When a Hf atom (in C6H17HfN3; bonded to 3 N, and to 2 N of the surface) of reacted Hf(NMe2)4 (split into C6H17HfN3 (on N and Si), H (on N) and C2H6N (on Si)) on pristine (10-10) facet of β-phase Si3N4 (0.76 nm⁻² coverage) is calculated with r²SCAN+rVV10 (remark: other products may be lower), the shortest bond length Hf-N is 1.99 Å, the longest bond length Hf-N is 2.54 Å, the shortest bond length Hf-N (to the surface) is 2.06 Å, the longest bond length Hf-N (to the surface) is 2.41 Å and the height above the adsorbate-free surface's top heavy atom is 1.8 Å.
We ran r²SCAN+rVV10 on a Hf atom (bonded to 4 N, and to 2 Al of the surface) of intact adsorbed Hf(NEtMe)4 on clean (111) surface of aluminum (0.69 nm⁻² coverage) and found that its shortest bond length Hf-N is 2.02 Å, its longest bond length Hf-N is 2.37 Å, its shortest bond length Hf-Al (to the surface) is 3.23 Å, its longest bond length Hf-Al (to the surface) is 3.25 Å and its height above the adsorbate-free surface's top heavy atom is 3.0 Å.